With DFT-PBEsol, we obtain for the (11-20) As2In2Mg surface (No. 194) (8.1 Å slab) an E_surf of 0.64 J/m2.
With DFT (LDA), we obtain for a neutral Sc interstitial in AcScTeO6 (P312) (27-atom cell, from the pure elements) (remark: doubtful: it includes the strain energy of another functional's geometry) an energy of formation of -3.20 eV.
With DFT-PBEsol, we obtain for Na on the Co site in delafossite PtCoO2 (substitution level 1/7) a substitution energy of 0.66 eV.
Calculations on BaYAgTe3 (Cmcm) with DFT-r2SCAN yield a strong-absorption onset (α = 10 μm⁻¹) of 2.589 eV, a reflectance at 589 nm of 29.34 %, a refractive index at 589 nm of 3.356, an extinction coefficient at 589 nm of 0.144, a refractive index at 193 nm of 1.526 and an extinction coefficient at 193 nm of 1.881.